Task: estimate the DD-RSH-CAM result for nickel replacing tin in stannite Ag₂ZnSnS₄.
Answer: (+/0) level relative to the valence band maximum 0.08 eV, (+/0) level's depth below the conduction band minimum 1.69 eV, (0/−) level relative to the valence band maximum 0.61 eV, (0/−) level's depth below the conduction band minimum 1.17 eV, (−/2−) level relative to the valence band maximum 0.88 eV and (−/2−) level's depth below the conduction band minimum 0.89 eV

Q: What does HSE06 hybrid DFT give for Y on Zn's site in Y2ZnO4 (C2/m) (remark: further charges may be stable)?
A: The (+/−) level relative to the valence band maximum is 3.43 eV, the (+/−) level's depth below the conduction band minimum is 1.20 eV, the (−/3−) level relative to the valence band maximum is 3.69 eV and the (−/3−) level's depth below the conduction band minimum is 0.94 eV.

Task: estimate the r2SCAN meta-GGA result for the aluminum–nitrogen complex (Al(Ga)–N(O)) in beta-Ga₂O₃ (C2/m) (remark: Al_Ga–N_O(+5) may not be converged; Al_Ga–N_O(+4) has rearranged away from the named sites; the host may rearrange around Al_Ga–N_O(+4); the host may rearrange around Al_Ga–N_O(+5)).
Answer: (5+/4+) level relative to the valence band maximum -0.36 eV

Task: estimate the r2SCAN with HSE06 band edges result for an oxygen self-interstitial in Y₃AlO₆ (Cmc2₁).
Answer: (2+/+) level relative to the valence band maximum 0.58 eV, (2+/+) level's depth below the conduction band minimum 5.49 eV, (+/0) level relative to the valence band maximum 0.94 eV, (+/0) level's depth below the conduction band minimum 5.13 eV, (0/2−) level relative to the valence band maximum 2.39 eV and (0/2−) level's depth below the conduction band minimum 3.69 eV

Q: What does HSE06 hybrid DFT give for a missing indium atom in Ag₂InAlO₄ (P3̄m1)?
A: The (−/2−) level relative to the valence band maximum is 0.82 eV, the (−/2−) level's depth below the conduction band minimum is 1.23 eV, the (2−/3−) level relative to the valence band maximum is 1.20 eV and the (2−/3−) level's depth below the conduction band minimum is 0.84 eV.

Q: What does r2SCAN with HSE06 band edges give for C on O's site in monoclinic ZrO2 (P21/c) (site 4e at 0.43 0.17 0.66) (remark: further charges may be stable)?
A: The (−/2−) level relative to the valence band maximum is 3.34 eV and the (−/2−) level's depth below the conduction band minimum is 1.87 eV.

Q: What does r2SCAN+rVV10 with HSE06 band edges give for antimony replacing tin in SnO (Pmn2₁)?
A: The (+/−) level relative to the valence band maximum is 1.70 eV and the (+/−) level's depth below the conduction band minimum is 0.38 eV.

Task: estimate the r2SCAN with HSE06 band edges result for interstitial O in α-TeO2 (P41212) (remark: further charges may be stable).
Answer: (0/2−) level relative to the valence band maximum 1.69 eV and (0/2−) level's depth below the conduction band minimum 2.47 eV

Q: What does HSE06 hybrid DFT give for a potassium self-interstitial in β-K₂CO₃ (C2/c) (remark: further charges may be stable)?
A: The (+/0) level relative to the valence band maximum is 5.08 eV and the (+/0) level's depth below the conduction band minimum is 0.71 eV.

Task: estimate the r2SCAN with HSE06 band edges result for O on N's site in P4ON6 (Pnnm) (site 8h at 0.18 0.88 0.3).
Answer: (+/−) level relative to the valence band maximum 3.38 eV and (+/−) level's depth below the conduction band minimum 2.64 eV

Q: What does r2SCAN meta-GGA give for a vacancy of O next to a vacancy of Y in cubic Y2O3 (Ia-3) (remark: the host may rearrange around v_O–v_Y(+3); the host may rearrange around v_O–v_Y(+2))?
A: The (3+/2+) level relative to the valence band maximum is -0.19 eV.

Q: What does HSE06 hybrid DFT give for a missing yttrium atom in Y₃GaS₆ (Cmc2₁) (site multiplicity 8, Wyckoff letter b, coordinates 0.18, 0.4, 0.09) (remark: further charges may be stable)?
A: The (3+/+) level relative to the valence band maximum is 0.62 eV, the (3+/+) level's depth below the conduction band minimum is 2.48 eV, the (+/−) level relative to the valence band maximum is 1.16 eV, the (+/−) level's depth below the conduction band minimum is 1.93 eV, the (−/3−) level relative to the valence band maximum is 1.75 eV and the (−/3−) level's depth below the conduction band minimum is 1.34 eV.

Q: What does HSE06 hybrid DFT give for a missing antimony atom in Sb₂TeSe₂ (R3m) (Wyckoff position 3a (0, 0, 0.21))?
A: The (0/−) level relative to the valence band maximum is 0.00 eV, the (0/−) level's depth below the conduction band minimum is 0.64 eV, the (−/2−) level relative to the valence band maximum is 0.00 eV, the (−/2−) level's depth below the conduction band minimum is 0.64 eV, the (2−/3−) level relative to the valence band maximum is 0.01 eV and the (2−/3−) level's depth below the conduction band minimum is 0.63 eV.

Q: What does HSE06 hybrid DFT give for magnesium replacing copper in Cu₂CdGeTe₂Se₂ (C2)?
A: The (+/0) level relative to the valence band maximum is 0.79 eV and the (+/0) level's depth below the conduction band minimum is 0.00 eV.

Task: estimate the HSE06 hybrid DFT result for nitrogen replacing oxygen in K₅AgO₂S (P4/mmm).
Answer: (+/0) level relative to the valence band maximum 0.73 eV, (+/0) level's depth below the conduction band minimum 2.20 eV, (0/−) level relative to the valence band maximum 2.49 eV and (0/−) level's depth below the conduction band minimum 0.45 eV

Q: What does r2SCAN with HSE06 band edges give for a missing aluminum atom in ZnAl₁₀O₁₆ (R3m) (Wyckoff position 3a (0, 0, 0.62))?
A: The (2−/3−) level relative to the valence band maximum is 2.59 eV and the (2−/3−) level's depth below the conduction band minimum is 3.81 eV.

Q: What does HSE06 hybrid DFT give for carbon replacing arsenic in Ga₄AsP₃ (P4̄3m)?
A: The (0/−) level relative to the valence band maximum is 0.05 eV and the (0/−) level's depth below the conduction band minimum is 1.89 eV.

Task: estimate the r2SCAN with HSE06 band edges result for a missing oxygen atom in BaMg₃(CO₃)₄ (R32) (site (0.01, 0.22, 0.2), multiplicity 18, Wyckoff letter f) (remark: further charges may be stable).
Answer: (2+/0) level relative to the valence band maximum 2.56 eV, (2+/0) level's depth below the conduction band minimum 4.25 eV, (0/−) level relative to the valence band maximum 5.43 eV and (0/−) level's depth below the conduction band minimum 1.38 eV

Task: estimate the HSE06 hybrid DFT result for fluorine replacing oxygen in pyrochlore In₂Ge₂O₇ (site (0.42, 0.12, 0.12), multiplicity 48, Wyckoff letter f) (remark: further charges may be stable).
Answer: (+/0) level relative to the valence band maximum 3.09 eV and (+/0) level's depth below the conduction band minimum 0.00 eV

Task: estimate the HSE06 hybrid DFT result for aluminum replacing titanium in LiTiF₅ (C2/c) (remark: further charges may be stable).
Answer: (0/−) level relative to the valence band maximum 1.80 eV and (0/−) level's depth below the conduction band minimum 4.57 eV

Q: What does PBE0 give for Ti on Hf's site next to interstitial F in monoclinic HfO2 (P21/c) (remark: Ti_Hf–F_i can rearrange into a lower defect)?
A: The (−/2−) level relative to the valence band maximum is 4.32 eV and the (2−/3−) level relative to the valence band maximum is 5.83 eV.

Q: What does HSE06 hybrid DFT give for lithium replacing magnesium in Sr₃MgPtO₆ (R3̄c) (remark: further charges may be stable)?
A: The (0/−) level relative to the valence band maximum is 0.64 eV and the (0/−) level's depth below the conduction band minimum is 3.85 eV.

Task: estimate the r2SCAN+rVV10 with HSE06 band edges result for an antimony self-interstitial in BiSb₃Se₆ (P2₁/m) (remark: further charges may be stable).
Answer: (3+/+) level relative to the valence band maximum 0.68 eV and (3+/+) level's depth below the conduction band minimum 0.15 eV

Task: estimate the HSE06 hybrid DFT result for Mg on Tb's site in Rb2TbYO4 (P-3m1) (remark: further charges may be stable; 4f levels left out).
Answer: (+/−) level relative to the valence band maximum 1.05 eV and (+/−) level's depth below the conduction band minimum 4.26 eV

Task: estimate the r2SCAN+rVV10 with HSE06 band edges result for fluorine on the tellurium site in BaAgTeF (P4/nmm) (remark: further charges may be stable).
Answer: (+/−) level relative to the valence band maximum 0.78 eV, (+/−) level's depth below the conduction band minimum 1.74 eV, (−/2−) level relative to the valence band maximum 2.50 eV and (−/2−) level's depth below the conduction band minimum 0.02 eV

Q: What does r2SCAN with HSE06 band edges give for Mn on Mg's site in MgZnS2 (P-4m2) (remark: Its formation energy is below zero at every Fermi level, so either the crystal takes up this defect in bulk, or a competing phase that would limit it isn't listed)?
A: The (+/0) level relative to the valence band maximum is 0.55 eV and the (+/0) level's depth below the conduction band minimum is 3.26 eV.

Q: What does HSE06 hybrid DFT give for a missing zirconium atom in Fr₂ZrW₃O₁₂ (C2)?
A: The (0/−) level relative to the valence band maximum is 2.05 eV and the (0/−) level's depth below the conduction band minimum is 2.34 eV.

Task: estimate the DD-RSH-CAM result for an iodine self-interstitial in vacancy-ordered double perovskite Cs₂TeI₆.
Answer: (+/0) level relative to the valence band maximum 1.78 eV, (+/0) level's depth below the conduction band minimum 0.48 eV, (0/−) level relative to the valence band maximum 1.84 eV and (0/−) level's depth below the conduction band minimum 0.42 eV

Q: What does HSE06 hybrid DFT give for bromine replacing sulfur in Ag₃PS₄ (Pmn2₁) (site multiplicity 4, Wyckoff letter b, coordinates 0.22, 0.66, 0.57)?
A: The (+/−) level relative to the valence band maximum is 1.17 eV and the (+/−) level's depth below the conduction band minimum is 1.07 eV.

Q: What does HSE06 hybrid DFT give for Mn on In's site in InSb2S4Cl (C2/m)?
A: The (+/0) level relative to the valence band maximum is 0.31 eV, the (+/0) level's depth below the conduction band minimum is 1.89 eV, the (0/−) level relative to the valence band maximum is 0.60 eV and the (0/−) level's depth below the conduction band minimum is 1.60 eV.

Task: estimate the HSE06 hybrid DFT result for silicon replacing aluminum in Ca₃AlP₃ (Pnma) (remark: further charges may be stable).
Answer: (+/0) level relative to the valence band maximum 1.53 eV and (+/0) level's depth below the conduction band minimum 0.03 eV

Task: estimate the r2SCAN with HSE06 band edges result for molybdenum replacing arsenic in AuAsO₄ (C2/c).
Answer: (+/0) level relative to the valence band maximum 2.08 eV, (+/0) level's depth below the conduction band minimum 1.63 eV, (0/−) level relative to the valence band maximum 3.08 eV and (0/−) level's depth below the conduction band minimum 0.64 eV